| Compound | Space group | System | Functional | Remark | Result | expt. |
|---|---|---|---|---|---|---|
| CsNaCdS2 | I-4m2 | - | DFT (PBEsol) | - | elastic Debye temperature 196.5 K | - |
| AlCdPS | R3m | - | DFT-LDA | - | formation energy -0.7 eV per atom | - |
| MoVN | P4/nmm | - | r2SCAN+SOC | - | formation energy -0.7 eV per atom | - |
| tetragonal strontium tungstate | - | - | DFT (PBEsol) | - | computed band gap 4.3 eV | - |
| PtCoO2 | R-3m | -1.2% biaxial strain in the (0001) plane | vdW-DF-cx | doubtful: the average over energy may be far from the value at the Fermi level itself, and can even change the other way | density of states within about 0.2 eV of the Fermi level 0.240 states/eV per atom | - |
| InBa₂PO₆ | Fm-3m | - | DFT-LDA | - | lowest optical phonon at the zone centre (negative if imaginary) 151.5 cm⁻¹ | - |
| Li2CdSiSe3Te | Cm | - | TPSS | doubtful: it includes the strain energy of another functional's geometry | formation energy -0.8 eV per atom | - |
| Ti2WCu | P4/mmm | - | EAM (force field) | doubtful: it relaxed to a cell whose proportions differ from the given one's by over 8%; without LO-TO splitting | highest zone-center phonon 255 cm⁻¹ | - |
| Ga4In2PSb5 | P3m1 | +1.2% biaxial strain in the (11-20) plane | MACE-MPA-0 (machine-learned potential) | - | lowest optical phonon at the zone centre (negative if imaginary) 25.20 cm⁻¹ | - |
| Bi₂PdSrO₆ | R3 | - | r2SCAN+D3(BJ)-ATM | - | electron effective mass 1.16 electron masses | - |
| GaAl₂As₃ | R3 | - | optB88-vdW | - | lowest optical phonon at the zone centre (negative if imaginary) 55.94 cm⁻¹ | - |
| HgCdMgTe₃ | Cm | - | DFT (PBEsol) | - | transverse speed of sound in a polycrystal 1.493 km/s; elastic Debye temperature 154.3 K | - |
| Ca4BiTe2I | I4/mmm | - | r2SCAN+D4+SOC | - | volume 33 Å³ per atom | - |
| CdZn4Te5 | R3m | - | TPSSh | - | computed smallest direct gap 1.715 eV | - |
| Al₄AsSe₃ | I4/mmm | on the lattice of Al4AsS3 | DFT (PBEsol) | - | density of states within about 0.2 eV of the Fermi level 0.289 states/eV per atom | - |
| MoCl6 | P-31m | - | r2SCAN+D3(BJ) | without LO-TO splitting | highest zone-center phonon 388 cm⁻¹ | - |
| InAgZr₂ | Pmmm | - | DFT (r2SCAN) | - | electron-phonon coupling constant λ 0.481; electrons' mean free path at 300 K 4.777 nm | - |
| RhMo | P4/mmm | - | DFT (r2SCAN) | - | volume 14 Å³ per atom | - |
| Cu₂BaB₂ | I4/mmm | - | MACE-MPA-0 (machine-learned potential) | - | shear modulus (Hill average) 27.92 GPa; Young's modulus (Hill average) 73.70 GPa; elastic constant C11 143.5 GPa; elastic constant C12 12.11 GPa; elastic constant C13 49.86 GPa; elastic constant C33 102.9 GPa | - |
| Bi₂BeCs₄ | R-3m | - | hybrid DFT (HSE06) | - | computed band gap 1.2 eV | - |
| Ni₂ScSi₂ | I4/mmm | - | DFT-LDA | - | volume 13 Å³ per atom | - |
| Sc₂Cu₂STe₃ | C2 | +1% biaxial strain in the (100) plane | DFT-LDA | - | volume 22 Å³ per atom | - |
| LuLaCdSiO₆ | R3 | - | hybrid DFT (HSE06) | - | computed band gap 5.1 eV | - |
| NaK₂Sb | F-43m | - | DFT (PBEsol) | - | bulk modulus 16 GPa | - |
| SiC (silicon carbide) | P3m1 | +3% uniaxial strain along [11-20], other dimensions held | HLE17 | - | computed smallest direct gap 3.690 eV | unstrained SiC (3C, F-43m): smallest direct gap 6.0 eV (298 K) |
| K2TeBr4I2 | I4/m | on the lattice of Rb2TeBr4I2 | DFT (r2SCAN) | - | lowest optical phonon at the zone centre (negative if imaginary) 15.89 cm⁻¹; mean electronic relative permittivity 3.890; long-wavelength refractive index (mean over directions) 1.972; birefringence (extraordinary less ordinary index) 0.168 | - |
| InAlN2 | P3m1 | at 2.5 GPa | ωB97X | - | computed smallest direct gap 7.056 eV | Al0.5In0.5N (alloy, wurtzite, P63mc): optical gap 2.56 eV (film, sputtered on sapphire, degenerate n-type 10^20-10^21 cm-3, Burstein-Moss shifted) |
| NiPd₂Hf | I4/mmm | - | hybrid DFT (HSE06) | - | volume 15 Å³ per atom | - |
| TaNbZr₂N₄ | Pmm2 | - | MS-PBEl | - | density of states within about 0.2 eV of the Fermi level 0.407 states/eV per atom | - |
| CoCu₈ | I4/mmm | - | DFT (r2SCAN) | - | magnetic moment 0.2 μB per atom | - |
| CuNiMg₄ | I422 | - | DFT (PBEsol) | without LO-TO splitting | highest zone-center phonon 282 cm⁻¹ | - |
| zincblende beryllium selenide | F-43m | +1% biaxial strain in the (001) plane, other dimensions held | r2SCAN+rVV10 | - | energy relative to the unstrained cell 1.899 meV/atom; mean in-plane stress, positive in tension 1.832 GPa | - |